compound & symmetry & system & functional & remark & result \\
\hline
vanadium(IV) oxide & P4$_2$/mnm, tetragonal & in the SnO$_2$ lattice & DFT (PBE) & - & softest optical mode frequency at q = 0 (negative if unstable) -386.6 cm^-1 \\
ordered ZnSe$_{0.25}$Te$_{0.75}$ & Pm, monoclinic & - & MACE-MPA-0+D3(BJ) (machine-learned potential) & - & softest optical mode frequency at q = 0 (negative if unstable) 35.31 cm^-1 \\
V$_6$AsN$_2$ & P312, trigonal & - & PET-OMAD-S (machine-learned potential) & - & softest optical mode frequency at q = 0 (negative if unstable) -70.09 cm^-1 \\
PdCd$_3$ & Pm$\bar{3}$m, cubic & -3% [001] uniaxial strain & DFT (PBEsol) & - & softest optical mode frequency at q = 0 (negative if unstable) 85.31 cm^-1 \\
Pb$_3$S$_2$Se & P$\bar{3}$m1, trigonal & +1.5% [0001] uniaxial strain & r2SCAN meta-GGA & - & softest optical mode frequency at q = 0 (negative if unstable) 10.48 cm^-1 \\
TiTaCN & P4/mmm, tetragonal & - & DFT (PBEsol) & - & softest optical mode frequency at q = 0 (negative if unstable) 214.8 cm^-1 \\
Ta$_2$Hf$_2$CN$_3$ & P$\bar{6}$m2, hexagonal & - & PET-OMAD-S (machine-learned potential) & - & softest optical mode frequency at q = 0 (negative if unstable) 82.87 cm^-1 \\
Heusler YAu2In & Fm-3m & - & r2SCAN meta-GGA & - & softest optical mode frequency at q = 0 (negative if unstable) 66.62 cm^-1 \\
ScBN$_2$ & P$\bar{6}$m2, hexagonal & - & DFT-LDA & doubtful: it relaxed to a cell whose proportions differ from the given one's by over 8% & softest optical mode frequency at q = 0 (negative if unstable) -470.0 cm^-1 \\
cadmium gallium sulfide & Fd$\bar{3}$m, cubic & - & PET-MAD-S 1.6+D3(BJ) (machine-learned potential) & - & softest optical mode frequency at q = 0 (negative if unstable) 75.68 cm^-1 \\
SnSi$_5$C$_6$ & R3, rhombohedral & - & PET-OMat-S (machine-learned potential) & - & softest optical mode frequency at q = 0 (negative if unstable) 188.2 cm^-1 \\
Li$_4$SrSe$_2$I$_2$ & P4/mmm, tetragonal & - & DFT (PBEsol) & - & softest optical mode frequency at q = 0 (negative if unstable) 21.85 cm^-1 \\
ordered Sn$_{0.125}$Si$_{0.375}$Ge$_{0.5}$ & P$\bar{4}$3m, cubic & under biaxial strain of +2% in the (001) plane, other dimensions fixed & MACE-MPA-0 (machine-learned potential) & - & softest optical mode frequency at q = 0 (negative if unstable) 79.32 cm^-1 \\
MgSc$_2$C$_2$ & P$\bar{6}$m2, hexagonal & under biaxial strain of +0.5% in the (0001) plane & DFT (PBE) & - & softest optical mode frequency at q = 0 (negative if unstable) 100.8 cm^-1 \\
wurtzite aluminium nitride & - & under biaxial strain of -1.5% in the (0001) plane, other dimensions fixed & DFT-LDA & - & softest optical mode frequency at q = 0 (negative if unstable) 233.5 cm^-1 \\
ScAlO3 & R3c & +1.5% biaxial strain in the (0001) plane & DFT (PBEsol) & - & softest optical mode frequency at q = 0 (negative if unstable) 230.4 cm^-1; average high-frequency dielectric constant 4.285; polarization-averaged long-wavelength refractive index 2.070; signed birefringence (n$_ε$ − n$_ω$) -0.076 \\
tungsten(IV) telluride & - & two-dimensional structure, uniaxial strain ε$_{yy}$ = +1.6%, y in-plane and ⊥ shortest lattice vector & DFT (PBE) & - & softest optical mode frequency at q = 0 (negative if unstable) 117.2 cm^-1 \\
magnesium diiodide & - & two-dimensional structure & DFT (PBEsol) & - & softest optical mode frequency at q = 0 (negative if unstable) 34.14 cm^-1 \\
ordered Ga$_{0.5}$Al$_{0.5}$P & R3m, rhombohedral & - & PET-MAD-S 1.6+D3(BJ) (machine-learned potential) & - & softest optical mode frequency at q = 0 (negative if unstable) 92.95 cm^-1 \\
ordered In$_{0.5}$Ga$_{0.5}$Sb & P3m1, trigonal & - & DFT (PBE) & - & softest optical mode frequency at q = 0 (negative if unstable) 59.55 cm^-1 \\
ordered Cd$_{0.5}$Hg$_{0.5}$S$_{0.75}$Se$_{0.25}$ & Cm, monoclinic & - & Stillinger-Weber (force field) & - & softest optical mode frequency at q = 0 (negative if unstable) 62.49 cm^-1 \\
quartz (silicon(IV) oxide) & P3$_2$21, trigonal & under biaxial strain of -1% in the (0001) plane & DFT (PBEsol) & - & softest optical mode frequency at q = 0 (negative if unstable) 124.9 cm^-1 \\
PbMg4Se5 & Imm2 & - & MACE-MPA-0 (machine-learned potential) & - & softest optical mode frequency at q = 0 (negative if unstable) 23.59 cm^-1 \\
niobium monophosphide & P$\bar{6}$m2, hexagonal & under biaxial strain of -2.25% in the (10$\bar{1}$0) plane & DFT-LDA & - & softest optical mode frequency at q = 0 (negative if unstable) 373.9 cm^-1 \\
Ga$_7$P$_4$As$_3$ & R3, rhombohedral & under biaxial strain of +1% in the (0001) plane, other dimensions fixed & DFT (PBEsol) & - & softest optical mode frequency at q = 0 (negative if unstable) 85.81 cm^-1 \\
LaSbTi$_2$O$_6$ & R3, rhombohedral & - & PET-OMat-S (machine-learned potential) & - & softest optical mode frequency at q = 0 (negative if unstable) 76.47 cm^-1 \\
hexagonal close-packed aluminium & - & under biaxial strain of -0.5% in the (0001) plane & EAM (force field) & - & softest optical mode frequency at q = 0 (negative if unstable) 120.3 cm^-1 \\
hexagonal hafnium diboride & - & +0.8% [0001] uniaxial strain & MACE-MPA-0 (machine-learned potential) & - & softest optical mode frequency at q = 0 (negative if unstable) 357.8 cm^-1 \\
ordered BaZr$_{0.5}$Ti$_{0.5}$O$_3$ & Amm2, orthorhombic & under biaxial strain of +2% in the (100) plane & r2SCAN+rVV10 & - & softest optical mode frequency at q = 0 (negative if unstable) 86.24 cm^-1 \\
La$_2$Ti$_2$O$_5$S & P4/mmm, tetragonal & - & MACE-MPA-0 (machine-learned potential) & - & softest optical mode frequency at q = 0 (negative if unstable) -116.0 cm^-1 \\
CrMoN$_2$ & P$\bar{3}$m1, trigonal & - & DFT (PBE) & doubtful & softest optical mode frequency at q = 0 (negative if unstable) 171.0 cm^-1 \\
ScAlBN$_3$ & P3m1, trigonal & - & PET-OMat-S (machine-learned potential) & - & softest optical mode frequency at q = 0 (negative if unstable) -39.45 cm^-1 \\